DFT results

r2SCAN+rVV10//rev-vdW-DF2 gives the decomposition of chemisorbed or physisorbed CH₂C(C)CH₂ to surface-bound CH₂C(C)CH and H on Al/Ru-terminated RuAl(110) (remark: not checked against measurements; the slab's lower magnetic state isn't used) an energy of reaction with all species adsorbed separately of -0.18 eV.
HSE06-D3(BJ)//r2SCAN+rVV10 predicts that the reaction O-H* + Hf(NEtMe)4 → O-Hf(NEtMe)3* + HNEtMe (first ligand exchange) on a-Ta₂O₅ surface with an areal OH density of 4.7 × 10¹⁴ cm⁻² (1.27 nm² supercell) (remark: not checked against measurements; one patch of a glass that a learned potential made) has an E(separated products) − E(separated reactants) of -2.52 eV, a reaction energy from separated reactants to separated products at the most favorable site found of -2.48 eV, a ΔE (separated reactants → adsorbed products, before desorption) of -3.28 eV and an E_des of the gas-phase product of 0.76 eV.
rev-vdW-DF2 predicts that *CH₂CHCC + *O → *CHCHCC + *OH on Rh(100) (remark: not checked against measurements) has an energy of reaction with all species adsorbed separately of -0.10 eV.
r2SCAN+rVV10 predicts that the reaction Si-Si + H2 → Si-H + H-Si of one molecule with one Si-Si bond in non-crystalline SiOₓ of composition x = 1.75 (Si₄₀O₇₀ cell) (lowest-lying among such bonds considered) (remark: this method missed its lab check on reaction energies; the glass is a bond-switching model) has a ΔE_rxn (vs. free molecule + empty glass, negative = favourable) of -0.14 eV.
RPBE//rev-vdW-DF2 gives the CoSi₂(110) surface reaction SiH₃N(C(CH₃)(NCH(CH₃)₂))(CH(CH₃)₂) → SiH₂N(C(CH₃)(NCH(CH₃)₂))(CH(CH₃)₂) + H (Co/Si termination, all species adsorbed) (remark: not checked against measurements; a lower, chelated state may have been missed) an energy of reaction with all species adsorbed separately of -1.52 eV.
optB88-vdW//rev-vdW-DF2 predicts that the reaction SiH₃CH₃* → SiH₂CH₃* + H* on Ni-terminated δ-Ni₂Si(100) (axes b < a < c) precovered with 7.6 CH₃ per nm² (surface cell area 1.05 nm²) (remark: not checked against measurements; the surface itself rearranges; the layer rearranges into a higher form than its reference, and a lower one may exist; the search may have missed a lower arrangement of the layer) has an energy of reaction with all species adsorbed separately of 0.19 eV.
r2SCAN on r2SCAN+rVV10 geometries gives the reaction Ga-O + NH3 → Ga-NH2 + H-O of one molecule with one Ga-O bond in amorphous InGaZnO4 (at one 1.84 Å bond picked as typical, with the attacked Ga bonded to 4 O, and the leaving O to 2 Ga and 1 Zn at angles of 111° and 113° to the bond) (remark: the same calculation in r2SCAN+rVV10 missed its lab check on reaction energies; a learned potential made the glass; other bonds change too; the search is unsure in glasses with a metal; the attacked bond doesn't fully break) a ΔE_rxn (vs. free molecule + empty glass, negative = favourable) of 2.14 eV.
rev-vdW-DF2//r2SCAN+rVV10 gives the reaction PH2C(CH3)3(g) → PHC(CH3)3* + H* (dissociative adsorption) at the two atoms of one dimer (bare As and bare As) on bare GaAs(001)-β2(2×4) (dimer of the uppermost layer, lateral cell area of 2.55 nm²) (remark: not checked against measurements) a reaction energy ΔE, separated reactants → product of -0.18 eV.